DFT results

Crystal & Space group & System & Method & Remark & Dipole moment per step-edge period μ_step (positive for a work function decrease) [D] \\
\hline
cubic TiN & Fm-3m, #225 & close-packed A-type step (square microfacet) on the Ti-terminated (111) surface, vicinal (223), terrace width = 12.0 Å, step height = 1 layer, unreconstructed, minimum-energy edge termination (PBEsol, midpoint μ), CN_min = 3 (N), N excess vs bulk + terraces = 1.3 atoms/period & DFT (PBEsol) & such dipoles came out smaller than the few measured ones & 0.341 \\
Ir & Fm-3m & step along [1-12] on the (110) surface, unreconstructed, one layer high, from the vicinal (5 3 -1) surface with terraces 4.4 Å wide & RPBE on rescaled PBEsol geometries & rough, as it depends on the slab's thickness; such dipoles came out smaller than the few measured ones & -0.057 \\